[HSEsol] In4Te3 (space group Pnnm): magnetic moment = 0.00 μ_B/atom
[r2SCAN] Cd23Th6 (space group Fm-3m, no. 225): formation enthalpy = -0.16 eV atom⁻¹